Computed values

Reacted SiHMe3 (split into C3H9Si (on Si and Ti) and H (on Si and Ti)) on pristine C54 TiSi₂(001) (surface coverage 0.64 nm⁻²) was studied in r2SCAN on r2SCAN+rVV10 geometries (remark: the thin slab distorts; the surface is metastable, as it has a lower form; other products may be lower), where its work function with the adsorbate equals 3.46 eV.
the gas-phase reaction SCl2 → SCl + Cl was studied in r2SCAN-D4//PBE0-D3(BJ) (remark: not checked against measurements), where its bond dissociation enthalpy at 298 K equals 254.6 kJ/mol.
Within HISS, interstitial nickel in 4H-SiC (spin-polarized, total moment 1 μB at charge state +1 and 0 μB at charge state 0) (remark: such values missed their lab check) is found to have a relaxation energy (charge +1, from the geometry of charge 0) of 0.44 eV, a Huang Rhys factor (charge +1, from the geometry of charge 0) of 8.8, an effective phonon energy (charge +1, along the +1/0 configuration coordinate) of 43 meV, a relaxation energy (charge 0, from the geometry of charge +1) of 0.48 eV, a Huang Rhys factor (charge 0, from the geometry of charge +1) of 9.0 and an effective phonon energy (charge 0, along the +1/0 configuration coordinate) of 47 meV.
Within r2SCAN+rVV10, Cu cluster with 2 atoms on Cu(111) (energetically preferred flat adsorption geometry) is found to have a shortest Cu-Cu distance within the cluster of 2.43 Å, a shortest distance to a surface Cu atom of 2.36 Å, a net Bader charge on the cluster of 0.05 e, a net Hirshfeld spin moment on the cluster of 0.0 μB and an adhesion energy against the free cluster frozen in this shape (positive if bound) of 4.55 eV.